La$_{2}$AgAl$_{7}$ (P$\bar{4}$m2), Zn dopant on an Al site (site 2 of 5), 1 of 28 replaced / PET-MAD-S 1.6 (machine-learned potential) / substitution energy E$_{sub}$ -0.11 eV
BaInP, (100) film, about 8 Å thick (on the ordered crystal's own axes) / hybrid DFT (HSE06) / WF 3.29 eV
Ti$_{4}$Fe$_{5}$Ga (110) (P4/mmm), d$_{slab}$ = 8.2 Å / r2SCAN+rVV10 (remark: doubtful) / DOS within ~0.2 eV of E$_{F}$ 0.698 states/eV per atom / spin polarisation near the Fermi level -32.10 % / maximum site-projected spin moment 2.465 μ_B
Ag$_{2}$CdZn$_{3}$Ga$_{2}$S$_{8}$ (P1), Cl dopant on a S site (site 2 of 8), 1 of 16 replaced / DFT (LDA) (remark: doubtful: it includes the strain energy of another functional's geometry) / substitution energy E$_{sub}$ 1.21 eV
Ti$_{2}$VGe$_{2}$ (101) (P4/mbm), d$_{slab}$ = 7.7 Å / DFT (r2SCAN) / mean nearest-neighbour distance 2.526 angstrom / vertical distance between the film's topmost and bottommost nuclei 7.246 angstrom / shortest interatomic distance 2.454 angstrom
Hf$_{4}$ZrS$_{10}$ (P$\bar{3}$m1), Ta dopant on a Hf site (site 2 of 2), 1 of 12 replaced / r2SCAN+rVV10 (remark: doubtful: the moment doesn't fit the electron count, so bands are partly filled on this k-mesh) / total spin moment per cell 0.622 μ_B / maximum site-projected spin moment 0.238 μ_B
Cs2Mo3As3 (P-6m2), Al substituting for As (site 2 of 2), 1 in 12 / DFT (r2SCAN) / DOS within ~0.4 eV of E$_{F}$ 0.525 states/eV per atom
FeNi$_{4}$Al (100) (C2/m), d$_{slab}$ = 3.8 Å / DFT (PBEsol) / theoretical band-gap energy 0.00 eV
CoPt3Ni2 (C2/m), neutral Pt-on-Ni antisite (site 3 of 3), 36-atom cell, from the pure elements / DFT (PBEsol) / E$_{f}$ 0.29 eV
BaMg$_{2}$AgZn (100) (I4mm), d$_{slab}$ = 9.1 Å / r2SCAN+SOC / WF 3.11 eV
In$_{6}$PAs$_{5}$ (Cm) / DFT (r2SCAN) / heat of formation -0.39 eV per atom
H$_{4}$CoO$_{2}$Br$_{2}$ (C2/m), neutral antisite Co on the Br sublattice, 27-atom simulation cell / hybrid DFT (HSE06) / theoretical occupied-unoccupied gap 2.160 eV / total spin moment per cell 11 μ_B / maximum site-projected spin moment 2.626 μ_B
CaBiS2Cl (C2/m), Ge substituting for Bi, 1 in 6 / DFT (r2SCAN) / total spin moment per cell 0.999 μ_B / maximum site-projected spin moment 0.269 μ_B
PdGeS$_{2}$Se (C2/m) / vdW-DF-cx / heat of formation -0.43 eV per atom
SrO$_{3}$ (100) (Aea2), d$_{slab}$ = 11.7 Å / optB88-vdW (remark: doubtful: it includes the strain energy of another functional's geometry) / surface energy 0.69 J m⁻²
Sr$_{4}$PbS$_{5}$ (110) (I4/m), d$_{slab}$ = 20.0 Å / hybrid DFT (HSE06) / theoretical band-gap energy 3.10 eV